{"formula": "NaAlP2S6", "sg": "P-31c", "case": "wavelength: 213, thickness: 1000, diameter: 30, bias: 2, gap: HSE06, bands: semilocal", "xc": "a photodiode's simulation (drift-diffusion, with HSE06's gap and AMSET on r²SCAN's bands)", "PD bandwidth [GHz]": 9.11, "QE at 213 nm [%]": 100, "bandwidth-efficiency product [GHz]": 9.11, "saturation photocurrent per unit area [A/cm²]": 704.2}
{"formula": "cubic perovskite KPaO3", "xc": "a photodiode's simulation (drift-diffusion, with HSE06's gap and AMSET on r²SCAN's bands)", "remark": "for evenly absorbed light, since the calculation absorbs none", "PD bandwidth [GHz]": 0.63, "saturation photocurrent per unit area [A/cm²]": 398.6}
{"formula": "LiBa4CuO4(CO3)2", "sg": "I-42m, No. 121", "xc": "a photodiode's simulation (drift-diffusion, with HSE06's gap and AMSET on r²SCAN's bands)", "PD bandwidth [GHz]": 0.16, "bandwidth-efficiency product [GHz]": 0.06, "saturation photocurrent per unit area [A/cm²]": 60.3, "QE at 355 nm [%]": 34}
{"formula": "Cd4ZnTe5", "sg": "R3m, No. 160", "xc": "a photodiode's simulation (drift-diffusion, with HSE06's gap and carriers and r²SCAN's spectrum)", "PD bandwidth [GHz]": 6.74, "bandwidth-efficiency product [GHz]": 3.93, "saturation photocurrent per unit area [A/cm²]": 1105.5, "QE at 850 nm [%]": 58}
{"formula": "MgCrO4", "sg": "Cmcm, No. 63", "xc": "a photodiode's simulation (drift-diffusion, with HSE06's gap and AMSET on r²SCAN's bands)", "PD bandwidth [GHz]": 0.66, "bandwidth-efficiency product [GHz]": 0.66, "saturation photocurrent per unit area [A/cm²]": 37.7, "QE at 193 nm [%]": 100}
{"formula": "Bi3InS6", "sg": "R3m", "xc": "a photodiode's simulation (drift-diffusion, with HSE06's gap and carriers and r²SCAN+rVV10's spectrum)", "PD bandwidth [GHz]": 2.79, "bandwidth-efficiency product [GHz]": 1.11, "saturation photocurrent per unit area [A/cm²]": 1090.2, "QE at 980 nm [%]": 40}
{"formula": "Ba2Zr3S8", "sg": "C2/m, No. 12", "xc": "a photodiode's simulation (drift-diffusion, with HSE06's gap and AMSET on r²SCAN's bands)", "PD bandwidth [GHz]": 0.49, "bandwidth-efficiency product [GHz]": 0.49, "saturation photocurrent per unit area [A/cm²]": 49.1, "QE at 248 nm [%]": 100}
{"formula": "BaCuScSe3", "sg": "Cmcm, No. 63", "xc": "a photodiode's simulation (drift-diffusion, with HSE06's gap and AMSET on r²SCAN's bands)", "PD bandwidth [GHz]": 9.18, "bandwidth-efficiency product [GHz]": 9.18, "saturation photocurrent per unit area [A/cm²]": 1570.8, "QE at 405 nm [%]": 100}
{"formula": "Sb2AsS2", "sg": "C2/m, No. 12", "xc": "a photodiode's simulation (drift-diffusion, with HSE06's gap and AMSET on r²SCAN's bands)", "PD bandwidth [GHz]": 5.06, "bandwidth-efficiency product [GHz]": 5.06, "saturation photocurrent per unit area [A/cm²]": 4521.9, "QE at 405 nm [%]": 100}
{"formula": "BaBi2O4", "sg": "C2/m, No. 12", "case": "wavelength: 280, thickness: 1000, diameter: 30, bias: 2, gap: HSE06, bands: semilocal", "xc": "a photodiode's simulation (drift-diffusion, with HSE06's gap and AMSET on r²SCAN's bands)", "PD bandwidth [GHz]": 6.15, "QE at 280 nm [%]": 100, "bandwidth-efficiency product [GHz]": 6.15, "saturation photocurrent per unit area [A/cm²]": 1084.5}
{"formula": "thortveitite (Sc2Si2O7)", "case": "wavelength: 193, thickness: 2000, diameter: 50, bias: 3, gap: HSE06, bands: semilocal, electron mobility: 41", "xc": "a photodiode's simulation (drift-diffusion from r²SCAN and HSE06, with an input set by hand)", "remark": "with an input set by hand; for evenly absorbed light, since the calculation absorbs none", "PD bandwidth [GHz]": 0.52, "saturation photocurrent per unit area [A/cm²]": 137.9}
{"formula": "InGeTe3", "sg": "R-3, No. 148", "case": "wavelength: 980, thickness: 1500, diameter: 20, bias: 2, gap: HSE06, bands: hse06, hole mobility: 45", "xc": "a photodiode's simulation (drift-diffusion from r²SCAN+rVV10 and HSE06, with an input set by hand)", "remark": "with an input set by hand", "PD bandwidth [GHz]": 5.74, "QE at 980 nm [%]": 84, "bandwidth-efficiency product [GHz]": 4.83, "saturation photocurrent per unit area [A/cm²]": 1310.4}